CsSn4Bi3 (space group P4/mmm, #123) by r2SCAN → density of states within about 0.2 eV of the Fermi level 0.450 states/eV per atom
Ti2Cr2C3 (space group C2/m, #12) by PBEsol → density of states within about 0.2 eV of the Fermi level 0.656 states/eV per atom, shear modulus (Hill average) 135.3 GPa, Young's modulus (Hill average) 337.9 GPa, Poisson's ratio (Hill average) 0.248, longitudinal speed of sound in a polycrystal 8.576 km/s, transverse speed of sound in a polycrystal 4.962 km/s